Relaxed structures from a DFT study of Zr substituting for Ru at the Σ3 (111)[1-10] symmetric tilt grain boundary in CsCl-type RuAl

They can include metastable forms and reference structures, such as a clean host or a free molecule. Learned potentials proposed many of the starting structures, and made any amorphous part.

A periodic cell (Al64Ru63Zr), relaxed in r2SCAN:
128
Lattice="11.9321 0 0 0 11.9321 0 0 0 11.9321" pbc="T T T"
Ru 2.861 0.001 0.001
Ru 5.965 0.001 0
Ru 9.069 0.001 -0.001
Zr 11.931 0.001 0
Ru 11.93 2.856 0
Ru 2.995 2.998 0
Ru 5.965 2.977 0
Ru 8.934 2.998 0
Ru 2.974 5.966 0
Ru 5.965 5.966 0
Ru 8.955 5.966 0
Ru 11.931 5.966 0
Ru 2.996 8.934 0.001
Ru 8.935 8.935 0
Ru 5.965 8.956 0.001
Ru -0.001 9.076 0.001
Al 4.468 1.488 1.487
Al 7.461 1.489 1.487
Al 1.484 4.469 1.486
Al 4.481 4.482 1.484
Al 7.448 4.483 1.485
Al 10.445 4.469 1.486
Al 1.484 7.464 1.486
Al 4.481 7.45 1.484
Al 7.448 7.45 1.485
Al 10.445 7.463 1.486
Al 4.468 10.445 1.487
Al 7.461 10.444 1.486
Al 1.615 1.617 1.617
Al 10.314 1.617 1.616
Al 1.615 10.317 1.617
Al 10.314 10.317 1.616
Ru 11.93 0.001 2.864
Ru 2.997 0.001 2.998
Ru 5.965 0 2.977
Ru 8.932 0 2.997
Ru 3.026 3.029 3.028
Ru 5.965 2.983 2.985
Ru 8.903 3.029 3.028
Ru 11.93 2.998 2.998
Ru 2.981 5.966 2.982
Ru 5.964 5.966 2.978
Ru 8.948 5.966 2.983
Ru 11.931 5.966 2.977
Ru 3.027 8.904 3.028
Ru 5.965 8.95 2.985
Ru 8.903 8.904 3.028
Ru 11.931 8.936 2.998
Al 1.486 1.488 4.469
Al 4.481 1.485 4.483
Al 7.449 1.485 4.483
Al 10.443 1.488 4.469
Al 1.483 4.483 4.482
Al 4.491 4.494 4.492
Al 7.438 4.494 4.492
Al 10.447 4.483 4.482
Al 1.483 7.45 4.482
Al 4.491 7.439 4.492
Al 7.438 7.439 4.492
Al 10.446 7.45 4.482
Al 1.486 10.445 4.469
Al 4.481 10.448 4.483
Al 7.448 10.448 4.482
Al 10.443 10.446 4.469
Ru 2.975 0.001 5.966
Ru 5.965 0 5.966
Ru 8.955 0 5.966
Ru 11.931 0.001 5.966
Ru -0.001 2.976 5.967
Ru 2.983 2.984 5.966
Ru 5.965 2.979 5.966
Ru 8.947 2.984 5.967
Ru 2.977 5.967 5.966
Ru 5.965 5.967 5.966
Ru 8.953 5.966 5.966
Ru 11.931 5.966 5.966
Ru 2.982 8.949 5.966
Ru 8.947 8.949 5.966
Ru 5.965 8.954 5.966
Ru 11.931 8.957 5.966
Al 7.449 1.485 7.449
Al 4.492 4.494 7.441
Al 7.438 4.494 7.44
Al 4.492 7.439 7.441
Al 7.438 7.439 7.441
Al 7.449 10.448 7.45
Al 1.487 1.488 7.463
Al 4.481 1.485 7.45
Al 10.443 1.488 7.463
Al 1.483 4.483 7.451
Al 10.446 4.483 7.451
Al 10.446 7.45 7.451
Al 1.483 7.451 7.45
Al 1.487 10.445 7.463
Al 4.481 10.448 7.45
Al 10.444 10.445 7.463
Ru 2.998 0.001 8.936
Ru 8.933 0 8.935
Ru -0.001 2.997 8.935
Ru 3.026 3.029 8.905
Ru 5.965 2.983 8.948
Ru 8.903 3.029 8.905
Ru 2.981 5.967 8.949
Ru -0.001 8.935 8.934
Ru 3.026 8.904 8.904
Ru 5.964 8.95 8.948
Ru 8.903 8.905 8.904
Ru 5.965 0 8.956
Ru -0.001 5.966 8.956
Ru 5.965 5.967 8.954
Ru 8.948 5.967 8.95
Ru 0 0.001 9.069
Al 1.615 1.616 10.317
Al 10.314 1.616 10.316
Al 1.615 10.317 10.317
Al 10.315 10.317 10.316
Al 4.469 1.489 10.446
Al 7.461 1.488 10.446
Al 1.485 4.47 10.446
Al 4.481 4.483 10.448
Al 7.448 4.483 10.448
Al 10.445 4.469 10.446
Al 1.485 7.464 10.446
Al 4.482 7.45 10.448
Al 7.448 7.451 10.448
Al 10.445 7.464 10.446
Al 4.468 10.444 10.446
Al 7.461 10.444 10.446

A periodic cell (Al56Ru55Zr), relaxed in r2SCAN with the first 20 atoms held:
112
Lattice="8.4373 0 0 4.2186 7.3069 0 0 0 24.9677" pbc="T T T"
Al 4.219 1.218 0
Al 8.437 1.218 0
Al 6.328 4.871 0
Al 10.547 4.871 0
Ru 2.109 0 1.16
Ru 6.328 0 1.16
Ru 4.219 3.653 1.16
Ru 8.437 3.653 1.16
Al 2.109 2.436 1.958
Al 6.328 2.436 1.958
Al 4.219 6.089 1.958
Al 8.437 6.089 1.958
Al 2.109 2.436 23.01
Al 6.328 2.436 23.01
Al 4.219 6.089 23.01
Al 8.437 6.089 23.01
Ru 2.109 0 23.808
Ru 6.328 0 23.808
Ru 4.219 3.653 23.808
Ru 8.437 3.653 23.808
Ru 4.22 1.218 2.607
Ru 8.436 1.218 2.607
Ru 6.328 4.869 2.607
Ru 10.547 4.87 2.605
Al 4.218 3.652 3.745
Al 8.439 3.653 3.746
Al 6.328 7.305 3.728
Al 10.547 7.304 3.745
Ru 2.11 2.434 4.477
Ru 6.329 2.434 4.475
Ru 4.219 6.088 4.477
Ru 8.438 6.088 4.477
Al 4.226 1.221 5.34
Al 8.432 1.221 5.339
Al 6.329 4.863 5.34
Al 10.547 4.871 5.349
Ru 2.11 0 6.196
Ru 4.209 3.66 6.232
Ru 8.448 3.659 6.232
Ru 10.548 7.295 6.231
Al 2.11 2.435 7.103
Al 6.328 2.436 7.066
Al 4.222 6.091 7.102
Al 8.436 6.091 7.101
Ru 4.21 1.214 7.955
Ru 8.447 1.214 7.955
Ru 6.329 4.883 7.956
Ru 10.548 4.874 8.007
Al 2.11 0.001 8.635
Al 6.329 0 8.727
Al 4.217 3.656 8.727
Al 8.441 3.657 8.728
Ru 6.329 2.437 9.694
Ru 2.11 2.352 9.959
Ru 4.294 6.133 9.961
Ru 8.364 6.134 9.96
Al 4.366 1.304 10.416
Al 8.293 1.304 10.416
Al 6.33 4.705 10.417
Al 10.547 4.872 10.546
Ru 4.209 3.661 11.349
Ru 8.449 3.66 11.35
Ru 10.548 7.295 11.348
Zr 2.111 0.001 11.371
Al 6.329 2.438 12.4
Al 2.11 2.595 12.617
Al 4.086 6.014 12.619
Al 8.573 6.014 12.618
Ru 2.109 0 13.706
Ru 6.328 0.033 13.693
Ru 4.248 3.637 13.693
Ru 8.408 3.638 13.694
Al 4.195 1.204 14.459
Al 8.461 1.204 14.461
Al 6.327 4.899 14.462
Al 10.547 4.873 14.508
Ru 6.328 2.436 15.091
Ru 2.11 2.465 15.178
Ru 4.194 6.076 15.181
Ru 8.461 6.076 15.179
Al 2.11 0.001 16.239
Al 6.328 0.002 16.268
Al 4.219 3.655 16.269
Al 8.438 3.655 16.27
Ru 4.216 1.218 16.999
Ru 8.44 1.218 17
Ru 6.328 4.875 17.001
Ru 10.547 4.872 17.039
Al 2.109 2.435 17.874
Al 6.328 2.436 17.856
Al 4.22 6.091 17.874
Al 8.436 6.091 17.873
Ru 2.11 0 18.74
Ru 6.328 0.005 18.752
Ru 4.223 3.651 18.751
Ru 8.433 3.651 18.752
Al 4.217 1.216 19.623
Al 8.439 1.216 19.623
Al 6.328 4.872 19.624
Al 10.547 4.87 19.636
Ru 2.109 2.433 20.489
Ru 6.328 2.434 20.488
Ru 4.22 6.088 20.489
Ru 8.436 6.088 20.489
Al 4.219 3.651 21.23
Al 8.437 3.651 21.231
Al 6.328 7.305 21.226
Al 10.547 7.306 21.231
Ru 4.218 1.217 22.357
Ru 8.438 1.217 22.357
Ru 6.328 4.871 22.357
Ru 10.546 4.87 22.358

A periodic cell (Al56Ru55Zr), relaxed in r2SCAN with the first 20 atoms held:
112
Lattice="8.4373 0 0 4.2186 7.3069 0 0 0 24.9677" pbc="T T T"
Al 4.219 1.218 0
Al 8.437 1.218 0
Al 6.328 4.871 0
Al 10.547 4.871 0
Ru 2.109 0 1.16
Ru 6.328 0 1.16
Ru 4.219 3.653 1.16
Ru 8.437 3.653 1.16
Al 2.109 2.436 1.958
Al 6.328 2.436 1.958
Al 4.219 6.089 1.958
Al 8.437 6.089 1.958
Al 2.109 2.436 23.01
Al 6.328 2.436 23.01
Al 4.219 6.089 23.01
Al 8.437 6.089 23.01
Ru 2.109 0 23.808
Ru 6.328 0 23.808
Ru 4.219 3.653 23.808
Ru 8.437 3.653 23.808
Ru 4.222 1.215 2.603
Ru 8.434 1.215 2.603
Ru 6.328 4.87 2.613
Ru 10.546 4.875 2.604
Al 4.224 3.655 3.742
Al 8.432 3.655 3.742
Al 6.328 7.299 3.742
Al 10.547 7.306 3.756
Ru 2.11 2.435 4.444
Ru 6.328 2.422 4.488
Ru 4.208 6.095 4.488
Ru 8.449 6.095 4.488
Al 6.328 4.871 5.307
Al 4.216 1.219 5.367
Al 8.44 1.219 5.366
Al 10.547 4.869 5.367
Ru 4.223 3.656 6.22
Ru 8.433 3.655 6.22
Ru 6.328 7.303 6.22
Ru 6.328 0.001 6.265
Al 2.11 2.438 6.935
Al 6.328 2.407 7.111
Al 4.193 6.105 7.11
Al 8.463 6.105 7.11
Ru 6.328 4.873 7.892
Ru 4.16 1.253 8.075
Ru 8.497 1.254 8.074
Ru 10.547 4.807 8.073
Al 4.353 3.733 8.684
Al 8.303 3.734 8.684
Al 6.328 7.153 8.684
Al 6.329 0.003 8.829
Zr 2.11 2.437 9.816
Ru 6.328 2.469 9.821
Ru 4.246 6.075 9.821
Ru 8.411 6.075 9.821
Al 6.328 4.872 10.481
Al 4.368 1.133 10.659
Al 8.289 1.132 10.659
Al 10.547 5.045 10.657
Ru 2.11 0.079 11.283
Ru 4.15 3.615 11.282
Ru 8.508 3.614 11.283
Ru 6.329 0.001 11.509
Al 6.328 2.442 12.472
Al 4.223 6.089 12.473
Al 8.434 6.089 12.472
Al 2.11 2.438 12.696
Ru 4.246 3.668 13.636
Ru 8.41 3.668 13.637
Ru 6.328 7.278 13.636
Ru 10.546 7.306 13.82
Al 4.164 1.25 14.472
Al 8.491 1.248 14.471
Al 10.547 4.808 14.47
Al 6.327 4.872 14.458
Ru 6.328 2.397 15.113
Ru 4.184 6.109 15.114
Ru 8.471 6.109 15.112
Ru 2.108 2.436 15.236
Al 4.224 3.657 16.229
Al 8.432 3.658 16.231
Al 6.328 7.301 16.23
Al 6.328 0.003 16.334
Ru 4.217 1.22 17.011
Ru 8.44 1.22 17.012
Ru 6.328 4.872 16.976
Ru 10.547 4.871 17.011
Al 2.11 2.437 17.886
Al 6.328 2.439 17.859
Al 4.222 6.088 17.86
Al 8.434 6.087 17.859
Ru 4.222 3.655 18.734
Ru 8.434 3.655 18.734
Ru 6.328 7.303 18.734
Ru 10.546 7.306 18.771
Al 4.214 1.219 19.627
Al 8.441 1.219 19.627
Al 6.328 4.87 19.611
Al 10.547 4.865 19.627
Ru 2.109 2.434 20.492
Ru 6.328 2.434 20.486
Ru 4.219 6.087 20.486
Ru 8.436 6.087 20.486
Al 4.22 3.652 21.222
Al 8.435 3.652 21.222
Al 6.328 7.303 21.222
Al 10.546 7.305 21.239
Ru 4.218 1.217 22.357
Ru 8.437 1.217 22.356
Ru 6.328 4.871 22.356
Ru 10.547 4.87 22.357

A slab (Al56Ru55Zr, net moment 5 μB), relaxed in r2SCAN with the first 20 atoms held:
112
Lattice="8.4373 0 0 4.2186 7.3069 0 0 0 36.33" pbc="T T F"
Al 2.105 2.441 15.773
Al 6.323 2.441 15.773
Al 4.214 6.095 15.773
Al 8.433 6.095 15.773
Ru 2.105 0.006 16.574
Ru 6.323 0.006 16.574
Ru 4.214 3.659 16.574
Ru 8.433 3.659 16.574
Al 4.214 1.224 17.731
Al 8.433 1.224 17.731
Al 6.323 4.877 17.731
Al 10.542 4.877 17.731
Ru 2.105 0.006 18.892
Ru 6.323 0.006 18.892
Ru 4.214 3.659 18.892
Ru 8.433 3.659 18.892
Al 2.105 2.441 19.678
Al 6.323 2.441 19.678
Al 4.214 6.095 19.678
Al 8.433 6.095 19.678
Zr 2.104 0.007 6.275
Ru 4.023 3.502 6.452
Ru 8.394 3.902 6.452
Ru 10.774 7.229 6.452
Al 4.477 1.161 7.226
Al 8.356 1.484 7.225
Al 6.138 4.68 7.225
Al 10.542 4.88 7.295
Ru 2.207 2.302 7.794
Ru 8.257 6.079 7.791
Ru 4.288 6.257 7.791
Ru 6.323 2.441 8.063
Al 8.462 3.642 8.945
Al 4.216 3.696 8.945
Al 10.511 7.298 8.946
Al 2.105 0.008 9.067
Ru 4.206 1.22 9.746
Ru 8.442 1.22 9.746
Ru 6.323 4.888 9.746
Ru 10.542 4.878 9.805
Al 2.104 2.419 10.613
Al 6.323 2.442 10.647
Al 4.236 6.107 10.613
Al 8.413 6.109 10.613
Ru 2.105 0.006 11.524
Ru 4.198 3.67 11.469
Ru 8.45 3.669 11.469
Ru 10.541 7.294 11.469
Al 4.224 1.23 12.371
Al 8.424 1.23 12.371
Al 6.323 4.867 12.371
Al 10.542 4.878 12.427
Ru 2.106 2.436 13.244
Ru 6.324 2.442 13.238
Ru 4.219 6.099 13.244
Ru 8.428 6.098 13.244
Al 2.105 0.006 14.002
Al 6.323 0.007 13.972
Al 4.215 3.659 13.971
Al 8.433 3.659 13.971
Ru 4.218 1.227 15.109
Ru 8.428 1.226 15.11
Ru 6.324 4.872 15.111
Ru 10.542 4.877 15.118
Ru 4.214 1.224 20.355
Ru 8.432 1.224 20.355
Ru 6.324 4.877 20.355
Ru 10.542 4.877 20.356
Al 2.105 0.005 21.482
Al 6.323 0.005 21.484
Al 4.214 3.658 21.484
Al 8.433 3.658 21.484
Ru 2.105 2.441 22.214
Ru 6.323 2.441 22.214
Ru 4.214 6.094 22.214
Ru 8.432 6.094 22.214
Al 4.214 1.223 23.08
Al 8.433 1.223 23.08
Al 6.323 4.877 23.08
Al 10.542 4.877 23.08
Ru 2.105 0.005 23.98
Ru 6.323 0.005 23.981
Ru 4.214 3.659 23.981
Ru 8.433 3.659 23.981
Al 2.105 2.44 24.809
Al 6.323 2.441 24.809
Al 4.214 6.094 24.809
Al 8.432 6.094 24.809
Ru 4.214 1.222 25.696
Ru 8.433 1.222 25.696
Ru 6.323 4.875 25.696
Ru 10.542 4.875 25.696
Al 2.105 0.004 26.571
Al 6.323 0.004 26.571
Al 4.214 3.657 26.571
Al 8.433 3.657 26.571
Ru 2.105 2.439 27.387
Ru 6.323 2.439 27.387
Ru 4.214 6.093 27.387
Ru 8.433 6.093 27.387
Al 4.214 1.222 28.251
Al 8.433 1.222 28.251
Al 6.323 4.875 28.251
Al 10.542 4.875 28.25
Ru 2.105 0.004 29.177
Ru 6.323 0.004 29.178
Ru 4.214 3.657 29.178
Ru 8.433 3.657 29.178
Al 2.105 2.438 29.837
Al 6.323 2.438 29.837
Al 4.214 6.091 29.837
Al 8.432 6.091 29.837

A slab (Al56Ru55Zr, net moment 5 μB), relaxed in r2SCAN with the first 20 atoms held:
112
Lattice="8.4373 0 0 4.2186 7.3069 0 0 0 36.33" pbc="T T F"
Al 2.105 2.441 15.773
Al 6.323 2.441 15.773
Al 4.214 6.095 15.773
Al 8.433 6.095 15.773
Ru 2.105 0.006 16.574
Ru 6.323 0.006 16.574
Ru 4.214 3.659 16.574
Ru 8.433 3.659 16.574
Al 4.214 1.224 17.731
Al 8.433 1.224 17.731
Al 6.323 4.877 17.731
Al 10.542 4.877 17.731
Ru 2.105 0.006 18.892
Ru 6.323 0.006 18.892
Ru 4.214 3.659 18.892
Ru 8.433 3.659 18.892
Al 2.105 2.441 19.678
Al 6.323 2.441 19.678
Al 4.214 6.095 19.678
Al 8.433 6.095 19.678
Ru 4.223 3.66 6.194
Ru 8.39 3.781 6.483
Ru 6.412 7.211 6.482
Ru 6.371 0.029 6.555
Al 4.165 1.457 7.1
Al 6.101 4.747 7.138
Al 10.721 4.713 7.095
Al 8.554 1.29 7.216
Zr 8.423 6.086 7.654
Ru 6.367 2.352 7.919
Ru 4.158 6.175 7.919
Ru 2.108 2.442 8.027
Al 4.229 3.667 8.847
Al 2.013 0.057 8.977
Al 8.432 3.553 8.978
Al 6.384 0.042 9.057
Ru 4.209 1.199 9.724
Ru 6.339 4.886 9.711
Ru 10.519 4.885 9.722
Ru 8.426 1.219 9.809
Al 2.106 2.442 10.634
Al 6.31 2.445 10.61
Al 4.211 6.081 10.611
Al 8.435 6.095 10.694
Ru 6.323 0.005 11.513
Ru 4.213 3.657 11.462
Ru 8.428 3.664 11.481
Ru 6.326 7.305 11.481
Al 4.211 1.221 12.376
Al 8.437 1.226 12.403
Al 6.323 4.877 12.373
Al 10.539 4.875 12.375
Ru 2.112 2.445 13.241
Ru 6.316 2.445 13.235
Ru 4.213 6.086 13.236
Ru 8.432 6.094 13.259
Al 2.101 0.006 13.977
Al 6.327 0.007 13.993
Al 4.215 3.659 13.969
Al 8.432 3.654 13.977
Ru 4.213 1.227 15.113
Ru 8.433 1.224 15.103
Ru 6.322 4.876 15.114
Ru 10.545 4.875 15.114
Ru 4.214 1.224 20.356
Ru 8.433 1.224 20.354
Ru 6.323 4.877 20.355
Ru 10.542 4.877 20.355
Al 2.105 0.005 21.484
Al 6.323 0.005 21.483
Al 4.214 3.658 21.484
Al 8.433 3.659 21.484
Ru 2.105 2.441 22.214
Ru 6.324 2.441 22.214
Ru 4.214 6.095 22.214
Ru 8.433 6.095 22.214
Al 4.214 1.224 23.081
Al 8.433 1.223 23.08
Al 6.323 4.877 23.081
Al 10.542 4.877 23.081
Ru 2.105 0.005 23.98
Ru 6.323 0.006 23.98
Ru 4.214 3.659 23.981
Ru 8.433 3.659 23.981
Al 2.105 2.441 24.809
Al 6.323 2.441 24.809
Al 4.214 6.094 24.809
Al 8.433 6.094 24.809
Ru 4.214 1.222 25.696
Ru 8.433 1.222 25.696
Ru 6.323 4.875 25.696
Ru 10.542 4.875 25.696
Al 2.105 0.004 26.571
Al 6.323 0.004 26.571
Al 4.214 3.658 26.571
Al 8.433 3.658 26.571
Ru 2.105 2.439 27.387
Ru 6.323 2.439 27.387
Ru 4.214 6.093 27.387
Ru 8.433 6.093 27.387
Al 4.214 1.222 28.251
Al 8.433 1.222 28.251
Al 6.323 4.875 28.251
Al 10.542 4.875 28.251
Ru 2.105 0.004 29.178
Ru 6.323 0.004 29.177
Ru 4.214 3.657 29.178
Ru 8.433 3.657 29.178
Al 2.105 2.438 29.837
Al 6.324 2.438 29.837
Al 4.214 6.092 29.837
Al 8.433 6.091 29.837
